Simulation summary

Crystal & Space group & System & Theory & Remark & Result \\
\hline
gas-phase formation of Sc(CH3)3 and Al(CH3)2Cl from Sc(CH3)2Cl and Al(CH3)3 via ligand exchange & - & - & collision-limit rate theory on CCSD(T)//ωB97X-D3(BJ) & not checked against measurements; no saddle was found, and the real rate may be far lower; the pair may be trapped as a complex & log10 of an upper bound on the rate constant in cm³ molecule⁻¹ s⁻¹ (100 °C, high-pressure limit) -18.0; log10 of an upper bound on the rate constant in cm³ molecule⁻¹ s⁻¹ (200 °C, high-pressure limit) -15.9; log10 of an upper bound on the rate constant in cm³ molecule⁻¹ s⁻¹ (300 °C, high-pressure limit) -14.6; log10 of an upper bound on the rate constant in cm³ molecule⁻¹ s⁻¹ (400 °C, high-pressure limit) -13.7 \\
intermediate 1 for H3O⁺-assisted hydrolytic cleavage of the Si-N bond of SiF3-NHSiH3 (Si₃N₄ model cluster) in aqueous solution & - & 2 further explicit waters, etchant at 1 mol/L, associative path; at this point: adduct & B3LYP-D4/C-PCM & - & Si-N distance (bond to the leaving group) 1.731 Å; Si-O distance (new bond) 1.949 Å; angle between the new bond and the bond to the leaving group 87 degrees \\
single Si atom adsorbed on Mg(0001) & - & - & RPBE & not checked against measurements & adsorption energy from the free atom (negative if bound) -3.066 eV \\
SiO2(101) (α-cristobalite, 4.9 NH2/nm²) & - & reaction N-H* + SiH(NMe2)3 → N-SiH(NMe2)2* + HNMe2 (first ligand exchange), 1.63 nm² cell & HSE06-D3(BJ)//r2SCAN+rVV10 & r2SCAN+rVV10 missed its lab check on barriers; the surface is metastable, as it has a lower form & activation barrier (from the adsorbed state) 1.56 eV; transition-state energy (relative to the separated reactants) 0.67 eV; reverse barrier (from the adsorbed products) 1.61 eV; overall barrier (largest rise from any state to a later one, desorption included) 1.56 eV \\
clean (-111) surface of monoclinic ZrO2 & - & recoil ejection of Zr from the surface, kick along the outward normal to the Zr atom, which has 6 Zr-O bonds to the surface and lies 0.90 Å below the highest atom, 1.33 nm² cell at 0 K & r2SCAN & - & mean length of its Zr-O bonds to the surface (before the kick) 2.15 Å; Bader charge of the kicked Zr (before the kick) 2.62 e; mean Bader charge of the O bonded to it (before the kick) -1.30 e \\
1T-hafnium disulphide & P-3m1, No. 164 & Mn_i, with the pure elements as reservoirs & HSE06 & a lower state may be missing; a hybrid suits this metal reservoir poorly; not checked against measurements & formation energy with Fermi level in mid gap -2.33 eV; most stable charge with Fermi level in mid gap 2 e; formation energy with Fermi level at valence band top (charge +2) -4.19 eV; formation energy with Fermi level at valence band top (charge +1) -2.51 eV \\
the aqueous oxidation of the Ge-Si bond of GeH(SiH3)(OH)-SiH3 (a cluster model of SiGe) by H2O2 with HF & - & 3 further explicit waters, etchant at 1 mol/L, its parts already together, multistep oxidation & ωB97M-V/SMD//B3LYP-D4 & this method missed its lab check; ωB97M-V's barriers for Ge and SiGe are far above those from measured etch rates & gas-phase electronic part of the Gibbs energy barrier at 25 °C 12.4 kJ/mol; continuum solvation part of the Gibbs energy barrier at 25 °C 16.7 kJ/mol; zero-point part of the Gibbs energy barrier at 25 °C 0.8 kJ/mol; thermal enthalpy part of the Gibbs energy barrier at 25 °C 4.9 kJ/mol; entropic (-TΔS) part of the Gibbs energy barrier at 25 °C 41.6 kJ/mol \\
C54 TiSi2(001)/wurtzite AlN(000-1) (N-terminated) coincidence interface with B at a substitutional Si site & - & one solute atom per 0.79 nm², matched at 4:9 surface cells, rotated by 0.1°, AlN strained by 2.5% and 1.9%, with a the shortest axis and c the longest & PBEsol & not checked against measurements; an idealized interface, with no sites tried inside the AlN; a lower, rearranged form isn't counted; the solute relaxes over 1 Å off that site & segregation energy from a substitutional site in bulk TiSi2 (negative if bound) (most stable site) -0.74 eV \\
amorphous Nb2O5 & - & reaction Nb-O + HCl → Nb-Cl + H-O of one molecule with one Nb-O bond, at one 2.09 Å bond picked for a low transition state, with the attacked Nb bonded to 5 O, and the leaving O to 2 Nb at an angle of 127° to the bond & r2SCAN+rVV10 & a learned potential made the glass; other bonds change too; the molecule falls apart with no barrier; the attacked bond doesn't fully break & zero-point correction to the reaction energy (from the free gas and the empty glass) 0.15 eV \\
aqueous [Ge(C2H4O2)(OH)4]²⁻ & - & octahedral, singlet, ligand bound by 2 alcohol O; ligand, in any protonation state: ethylene glycol & B3LYP-D4/C-PCM with no outer waters & - & highest harmonic wavenumber 3819 cm-1 \\
Hf (hafnium) & P63/mmc, No. 194 & Os_Hf & r2SCAN & - & magnetic moment of Os 0 μB; relaxation volume -8.1 Å³; shortest Os-Hf distance 2.65 Å \\
clean Al(111) & - & N atom (bonded to 2 C and Ti; one of 2 alike) of intact adsorbed Ti(NMe2)4, coverage 0.91 per nm² & RPBE ΔSCF on r2SCAN+rVV10 geometries & not checked against measurements; partly dissociated, with a bond stretched by over 18%; the hole is probably overscreened in this small cell & core-level N 1s binding-energy shift (relative to N bonded to 2 C and Ti in gaseous Ti(NMe2)4, after adding the adsorbate-free surface's work function) -0.45 eV \\
amorphous In-Ga-Zn oxide (In:Ga:Zn = 4:2:3) & - & In atom (neighbours O at 2.00, 2.11, 2.23 and 2.38 Å; H at 2.08 Å; nearest metal Zn at 2.88 Å; 2.03 Å from the defect) at an O vacancy holding one H (charge 0; as H on metal; the missing O was bonded to 3 In; nearest metals In at 2.0 Å, In at 2.0 Å, In at 2.3 Å, Zn at 2.8 Å and Zn at 3.0 Å) & LAK on r2SCAN geometries & a learned potential made the glass; it may ionize in a larger cell; this form is never the stable one in HSE06 & net s spin on the atom (in its PAW sphere) 0.007 electrons; net p spin on the atom (in its PAW sphere) 0.023 electrons; net d spin on the atom (in its PAW sphere) 0.014 electrons \\
aqueous [Ge(C2H5NO2)(OH)(H2O)]⁺ & - & trigonal pyramidal, singlet, ligand bound by 1 carboxyl O, protonated at amine N; ligand, in any protonation state: glycinate & ωB97M-V/SMD//B3LYP-D4 with 12 explicit outer waters & - & total intrinsic atomic orbital charge on the outer waters 0.23 e \\
amorphous In-Zn-O with In:Zn = 1:5 & - & Zn atom (bonded to 3 O and 1 H; to 4 O without the defect; 1.89 Å from the defect) at an O vacancy holding one H (charge +1; as H on metal; the missing O was bonded to 4 Zn; nearest metals Zn at 1.9 Å, Zn at 1.9 Å, Zn at 2.1 Å, Zn at 2.6 Å and Zn at 3.2 Å) & HSE06 on r2SCAN geometries & such values missed their lab check; a learned potential made the glass & quadrupole coupling C_Q of ⁶⁷Zn 26.3 MHz \\
Al(CH3)3* → Al(CH3)2* + CH3* on Co(0001) & - & - & RPBE//rev-vdW-DF2 & it probably has a faster way to split; an earlier saddle may be higher; a reactant or product has no intact minimum; further bonds break past the saddle & energy of the transition state relative to the gas-phase reactant 0.09 eV \\
nonpolar orthorhombic Pbcn polymorph of Hf0.5Zr0.5O2 in which Sc occupies 6.25% of the metal positions and H occupies 3.12% of the anion positions & - & stress-free, one quasi-random Hf15Zr15Sc2O62H2 cell & r2SCAN & not checked against measurements & shortest edge of the pseudocubic cell 4.949 Å; middle edge of the pseudocubic cell 5.224 Å; longest edge of the pseudocubic cell 5.717 Å \\
gas-phase dissociation Te(NH2)(NEt2) → Te(NEt2) + NH2 & - & - & B2GP-PLYP-D3(BJ)//ωB97X-D3(BJ) & not checked against measurements & bond dissociation energy at 0 K 2.11 eV \\
amorphous-phase GeO2 & - & one NH3 molecule, at one cell's bottleneck, in a ring of 7 Ge and 7 O atoms, centred 1.79 Å from the nearest atom of the undisturbed glass, closest contact H to O 1.69 Å, at the transition state & r2SCAN+rVV10 & a learned potential made the glass; a lower path may be missing & harmonic wavenumber of the guest with the glass held still (7th highest mode) 980 cm-1; harmonic wavenumber of the guest with the glass held still (8th highest mode) 860 cm-1; harmonic wavenumber of the guest with the glass held still (9th highest mode) 530 cm-1; harmonic wavenumber of the guest with the glass held still (10th highest mode) 440 cm-1; harmonic wavenumber of the guest with the glass held still (11th highest mode) 200 cm-1 \\
Ru(chd) adsorbed on Al/Ru-terminated RuAl(110) & - & chd: 1,3-cyclohexadiene & r2SCAN+rVV10//rev-vdW-DF2 & the same calculation in rev-vdW-DF2 missed its lab check; the slab's lower magnetic state isn't used & formation energy (against Ru(s), CH4(g) and H2(g)) 6.36 eV \\
clean Cu(110) & - & ordered monolayer of the carboxylic acid C11H5F17O2 (R-COOH → RCOO* + ½ H2, R = 1H,1H,2H,2H-perfluorodecyl), 3.72 molecules per nm², 2 per cell & rev-vdW-DF2 & this kind of calculation missed its lab check & monolayer thickness (from the uncoated surface's top atom to the molecules', not counting H) 15.3 Å \\
hydroxylated (0001) surface of α-Al2O3 with a bridging OH density of 15.3 nm⁻² & - & Hf atom (in a molecule with no bond to the surface; bonded to O and 11 C) of intact adsorbed Hf(MeCp)2Me(OMe), coverage 0.73 per nm² & r2SCAN on r2SCAN+rVV10 geometries & - & Bader charge of Hf (ground state) 2.20 e; Bader charge of Hf (with the core hole, counting its charge) 2.11 e; adsorbate's gain of Bader electrons with the core hole (which overstates the charge transfer) 0.06 \\
amorphous In-Zn-O with In:Zn = 5:1 & - & In atom (bonded to 5 O; to 6 O without the defect; 3.33 Å from the defect) at interstitial H (charge -1; as a hydroxyl; nearest metals In at 2.5 Å, In at 2.5 Å, In at 2.6 Å, In at 2.9 Å and In at 2.9 Å) & LAK on r2SCAN geometries & such values missed their lab check, which had only other elements; a learned potential made the glass; the structure isn't a minimum in HSE06; it may ionize in a larger cell; metals trap two of the electrons, and in HSE06 such forms are almost never as stable as charge +1; includes a lasting rearrangement of the glass & quadrupole coupling C_Q of ¹¹⁵In 179 MHz \\
layered hexagonal (held flat) ZnO with Be on 8.33% of the cation sites & - & clamped to the wurtzite phase's (0001) plane at +3% biaxial strain, one quasi-random Zn44Be4O48 cell & r2SCAN & the same calculation in HSE06 missed its lab check & calculated band gap (counting any defect levels) 1.7 eV \\
IrSi (iridium monosilicide) & Pnma, No. 62 & Mn_Si & r2SCAN & - & Bader charge of Mn 0.94 e; magnetic moment of Mn 3.77 μB; relaxation volume 3.2 Å³; shortest Mn-Ir distance 2.54 Å; shortest Mn-Si distance 2.74 Å \\
(V_N + H) near the interface of GaN(0001) with overlying Al2O3 & - & 4.1 Å into the GaN from interface 1, the Ga face, (0001), of GaN against Al2O3 & HISS & one site in one model; a metastable level in HSE06; the passivant doesn't stay bonded at the defect; the same calculation in HSE06 missed its lab check & transition level above valence band of GaN (+2/+1) 2.89 eV \\
reaction MoH2Cp2* + H* → MoH2(Cp)* + CpH* on Mo(110) precovered with 11.4 H per nm² & - & 1.75 nm² cell & harmonic transition-state theory on optB88-vdW//rev-vdW-DF2 & the same calculation in rev-vdW-DF2 missed its lab check on clean surfaces' barriers; an adsorbate's ring lies on the surface, and has nearly left its metal; an adsorbed state may be short-lived; the barrier may be far too high, as the path may not begin at the reactant's lowest pose; the barrier may be too low, as DFT didn't follow the whole path; DFT didn't follow the whole path; may be too fast, as any rise to the separated fragments isn't counted & log10 of the forward rate constant in s⁻¹ (200 °C, per site at unit coverages) -6.9; log10 of the forward rate constant in s⁻¹ (300 °C, per site at unit coverages) -3.3; log10 of the forward rate constant in s⁻¹ (400 °C, per site at unit coverages) -0.8 \\
water-solvated [Ru(C2H4NO2)2(H2O)2] complex & - & octahedral, singlet, ligand bound by 2 amine N and 2 carboxyl O; ligand, in any protonation state: glycinate & ωB97M-V/SMD//B3LYP-D4 with no outer waters & - & HOMO energy -7.423 eV; LUMO energy (may be a diffuse state) 0.643 eV; continuum solvation energy -261.1 kJ/mol; dipole moment 21.65 D \\
reaction Ir(C2H4)2(acac)* → Ir(C2H4)(acac)* + C2H4* on Ir(211) precovered with 7.7 NH per nm² & - & 1.82 nm² cell, acac: acetylacetonate & harmonic transition-state theory on r2SCAN+rVV10//rev-vdW-DF2 & the same calculation in rev-vdW-DF2 missed its lab check on clean surfaces' barriers; the barrier may be far too high, as the path may not begin at the reactant's lowest pose; any barrier to entering the layer is left out; may be too fast, as any rise to the separated fragments isn't counted & log10 of the reaction probability per collision from the gas (300 °C, if the layer doesn't block it) 0.0 \\
amorphous In-Ga-Zn oxide (In:Ga:Zn = 3:2:1) & - & In atom (neighbours O at 2.03, 2.07, 2.14, 2.14 and 2.31 Å; nearest metal In at 3.02 Å; 2.53 Å from the defect) at an O vacancy with one H 3.1 Å away (charge 0; as H on metal; the missing O was bonded to 2 In and 2 Ga; the metals nearest to the vacant site are Zn at 2.2 Å, In at 2.2 Å, In at 2.3 Å, In at 2.5 Å and Ga at 3.6 Å) & HSE06 on r2SCAN geometries & not checked against measurements; a learned potential made the glass; it may ionize in a larger cell; this method's Ga and In couplings were 30 to 70% too small in two measured radicals; the isotropic part lacks core polarization; this form is never the stable one in HSE06 & isotropic ¹¹⁵In hyperfine coupling 221 MHz; principal ¹¹⁵In hyperfine value (smallest in size) 218 MHz; principal ¹¹⁵In hyperfine value (middle in size) 218 MHz; principal ¹¹⁵In hyperfine value (largest in size) 226 MHz \\
gaseous InMe3(OH2) & - & name: aquatrimethylindium & binary-encounter-Bethe (BEB) theory on Hartree-Fock orbitals with an ωB97M-V threshold & this method missed its lab check & peak total electron-impact ionization cross section 16.1 Å² \\
CdTe (cadmium telluride) & - & F_i & r2SCAN+rVV10 & - & Bader charge of the F atom (defect charge +1) -0.74 e; Bader charge of the F atom (defect charge -1) -0.83 e \\